First-principles data

We ran hybrid DFT (HSE06) on the Al<sub>2</sub>NP(11-20) surface in P3m1, trigonal (slab thickness = 6.9 Å) and found that its calculated smallest direct gap is 2.475 eV.